Calculated properties

r²SCAN run on Hf4InGaC2 (hafnium indium gallium carbide) (P-6m2) finished: calculated band gap in the presence of spin-orbit coupling = 0.00 eV
r2SCAN+rVV10 run on Sn6SbTe3S2 (C2/m) finished: calculated band gap in the presence of spin-orbit coupling = 0.00 eV
r²SCAN run on La-Au-Zn compound La2Au2Zn15 (R-3m) finished: calculated band gap in the presence of spin-orbit coupling = 0.00 eV
r2SCAN+rVV10 run on AuSn4As2 (P-1) finished: calculated band gap in the presence of spin-orbit coupling = 0.00 eV